Hf3 N8 Si3 in Imm2 by r²SCAN -> volume 11.1 Å³/atom
Cr1 Ge2 Mo1 S2 in P2/m, +1.5% equibiaxial strain in (001) by PBEsol -> volume 17.3 Å³/atom
CdPbS2 in P4/mmm, at 6 GPa by LDA -> volume 20.8 Å³/atom
O3 Sn1 Zn2 in P3m1 by r²SCAN -> volume 14.2 Å³/atom
Hf2 Se6 Zr1 in P-31m, pressurized to 6 GPa by LDA -> volume 20.9 Å³/atom
zinc-blende SiGe in F-43m by PBEsol -> volume 21.2 Å³/atom
C2 Ge1 Si1 in P-6m2 by r²SCAN+rVV10 -> volume 15.0 Å³/atom
Ir1 Ru3 in Pm-3m by PBE+D3(BJ) -> volume 13.6 Å³/atom